Simulation summary

SrIrSb₂ (Immm) by r2SCAN+rVV10 -> mean imaginary part of the interband dielectric function from 800 to 2500 nm 18
Y₄AuZn₂Al (R-3m) by DFT-r2SCAN -> electric field gradient Vzz at Zn 0.21 ×10²¹ V/m², quadrupole asymmetry parameter for zinc 0.00, magnitude of CQ(Zn) 0.605 MHz, max. NQR freq. (Zn) 0.182 MHz, electric field gradient Vzz at Al -0.37 ×10²¹ V/m², quadrupole asymmetry parameter for aluminum 0.00
Zr₃CoSi₃ (C2/m) by DFT-r2SCAN (remark: metallic, and in good metals electrons carry most of the heat) -> Pugh's ductility index (B/G) 1.52, longitudinal acoustic velocity 6.99 km/s, vt 4.14 km/s, mean acoustic wave velocity 4.58 km/s, T_Debye 536 K, minimal lattice thermal conductivity (k_min) 1.3 W/m·K
Sb3SeCl7 (Cm) by r2SCAN+rVV10 -> volume per atom 31.0 Å3/atom
Sc₂BiS (R3m) by DFT-r2SCAN -> volume-normalized absorption cross section of a small nanosphere in water (400–700 nm) 18 μm²/μm³, volume-normalized absorption cross section of a small nanosphere in water (700–1350 nm) 5.8 μm²/μm³
K₂Fe₂SeS₃ (P1) by r2SCAN+rVV10 -> formation energy relative to the convex hull 1 meV atom⁻¹, E_coh 3.95 eV per atom, calculated density 3.04 g/cm^3
Rb₂MgH₃F (Immm) by DFT-r2SCAN -> heat of formation -1.08 eV per atom
ScGeTe₃ (P2₁/m) by r2SCAN+rVV10 -> elastic constant C46 -1.7 GPa
Ba₂Ag₃US₆ (C2/m) by r2SCAN+rVV10 -> silver 4d occupation number per atom 9.8, occupied Ag 4d band centre relative to the VBM -3.54 eV, barium 5p occupation number per atom 6.0, occupied Ba 5p band centre relative to the VBM -12.68 eV, uranium 6d occupation number per atom 2.7, uranium 5f occupation number per atom 2.9
Na4YbSi2Te6 (C2) by r2SCAN+rVV10 -> heat of formation -0.92 eV per atom
La₂O (P4/mmm) by DFT-r2SCAN -> La 5d PDOS at EF (states/eV/La atom) 1.18, La 4f PDOS at EF (states/eV/La atom) 0.14, O 2p PDOS at EF (states/eV/O atom) 0.10
Cs2AgBr2F2 (Cmce) by r2SCAN+rVV10 -> formation energy relative to the convex hull 24 meV atom⁻¹, E_coh 3.20 eV per atom, calculated density 4.81 g/cm^3
Zr₂Mn₃Ir (R-3m) by DFT-r2SCAN -> bulk modulus K 128 GPa
W₂MoSe₂S₄ (P3m1) by r2SCAN+rVV10 -> average Bader charge of W 1.30 e, average Bader charge of Mo 1.33 e, average Bader charge of Se -0.56 e, average Bader charge of S -0.70 e
BaPd₃Ga₂ (P6/mmm) by DFT-r2SCAN -> gallium 4p occupation number per atom 2.3, occupied Ga 4p band center relative to the Fermi level -3.17 eV
Ca₃Ni₂Sn₄ (C2/m) by DFT-r2SCAN -> reflection dip wavelength λ_dip 530 nm, reflectance at the dip minimum 42 %
CsPuVS₄ (P2₁/m) by r2SCAN+rVV10 -> magnetisation μ0M 0.37 T, degree of spin polarisation at the Fermi energy 100 %
CoSnF₆ (R-3) by r2SCAN+U -> electron DOS mass mde 0.61 mₑ, conduction band effective density of states Nc at 300 K 1.2e+19 cm⁻³, ΔE to next CB (same spin) 0.70 eV, mh* (DOS) 34 mₑ, hole effective density of states (Nv) at 300 K 5e+21 cm⁻³, energy separation to the next valence band of the same spin 0.00 eV
Ca3Ni8Zn (R3m) by DFT-r2SCAN -> G-modulus 45.4 GPa, elastic modulus 120 GPa, Poisson's ratio σ 0.32, calculated density 6.39 g/cm^3, K 112 GPa, A^U 0.15
Ti₄VNi₃ (P4/mmm) by DFT-r2SCAN -> bulk resistivity times mean free path along the axis where the product is largest 13.2 ×10⁻¹⁶ Ω m²
BaZnOTe (Cmcm) by r2SCAN+rVV10 -> hole mass parallel to the c-axis 0.34 mₑ, effective mass of holes in the b direction 1.4 mₑ, effective hole mass parallel to a 1.6 mₑ
Ag7Se2S2 (Cm) by DFT-r2SCAN -> NN Ag–S separation 2.49 Å, NN Ag–Se separation 2.60 Å
iron orthosilicate (Fe₂SiO₄) (R-3) by r2SCAN+U -> CBM effective mass 5.90 mₑ
NaCdAsO₄ (Pnma) by DFT-r2SCAN -> cadmium 4d occupation number per atom 9.9, occupied Cd 4d band centre relative to the VBM -5.87 eV, arsenic 4s occupation number per atom 0.5, occupied As 4s band centre relative to the VBM -8.16 eV, arsenic 4p occupation number per atom 1.2, occupied As 4p band centre relative to the VBM -4.29 eV
Sr₂CuO₂IBr (I4mm) by r2SCAN+rVV10 -> electron effective mass in the ab plane 0.74 mₑ
YMg₂P₂ (P-3m1) by DFT-r2SCAN -> interband ε2 at 0.5 eV 0.09, interband ε2 at 0.75 eV 0.94, interband ε2 at 1 eV 2.5, interband ε2 at 1.25 eV 7.0, interband ε2 at 1.5 eV 5.6, interband ε2 at 2 eV 2.4
HfMnSb2 (P-3m1) by DFT-r2SCAN -> net magnetization 1.07 μ_B/atom
AuSiP (R3m) by r2SCAN shifted to the HSE06 gap -> calculated optical absorption onset relative to Eg 0.26 eV, photon energy hν at the 10 per micron onset of direct absorption 1.87 eV, α at 589 nm (direct transitions only) 14 per μm, η_max of an ideal 0.5 μm thick solar cell (direct transitions only) 24.1 %
MgTiIrGa (F-43m) by DFT-r2SCAN -> electronic DOS at the Fermi energy 0.32 per eV per atom
Sr8GaAl2 (C2/m) by DFT-r2SCAN -> elastic constant C46 0.8 GPa
CeIrH3 (Cmcm) by DFT-r2SCAN -> interband ε2 at 0.5 eV 13, interband ε2 at 0.75 eV 15, interband ε2 at 1 eV 12, interband ε2 at 1.25 eV 7.1, interband ε2 at 1.5 eV 6.4, interband ε2 at 2 eV 9.7
Ba₈RhAu₂Ga (Cmmm) by DFT-r2SCAN -> average Bader charge of Ba 0.92 e, average Bader charge of Rh -2.00 e, average Bader charge of Au -1.67 e, average Bader charge of Ga -1.99 e